DFT results

r²SCAN with semicore states run on amorphous In-Ga oxide (In:Ga = 1:1), O atom (bonded to 2 In and 1 Ga at 1.87 to 2.19 Å), defect-free, quenched sample 3 (remark: such values missed their lab check; a learned potential made the glass) finished: electric quadrupole coupling constant C_Q of the O-17 nucleus = 6.15 MHz